DFT results

indium gallium oxide (amorphous, 3 In per 1 Ga), O atom (neighbours In at 2.03 Å (which has 6 O), In at 2.09 Å (5 O), In at 2.16 Å (6 O)), defect-free, melt-quenched sample 7, broadened by 1 eV, energy scale aligned to the experimental peak of ZnO; r2SCAN with half a core hole (remark: not checked against measurements; a learned potential made the glass); peak absorption cross section at the oxygen K edge (1st peak out of 3) 1.11 Mb; O K-edge absorption cross section at the 2nd of 3 peaks 0.92 Mb; O K-edge NEXAFS cross section at the 3rd of 3 maxima 0.57 Mb